| Compound | Symmetry | Method | Result |
|---|---|---|---|
| AgCuF6 | P312, no. 149 | r2SCAN | lowest optical phonon at the zone centre (negative if imaginary) 137.8 cm⁻¹ |
| Ba3HfTiSnO9 | P3m1, no. 156 | r2SCAN | lattice constant a 5.795 Å; lattice constant c 7.103 Å; density 7.242 g/cm³; mean distance to the nearest neighbour 2.192 Å |